First-principles data

We ran HSE06 on r²SCAN geometries on an O atom (bonded to 2 In, 1 Ga and 1 Zn at 1.85 to 2.31 Å) in a-InGaZnO$_{4}$ obtained at a quenching rate of 270 K ps⁻¹ (defect-free, quenched sample 7) (remark: such values missed their lab check; a learned potential made the glass) and found that its ¹⁷O NMR quadrupolar coupling parameter C_Q is 3.88 MHz.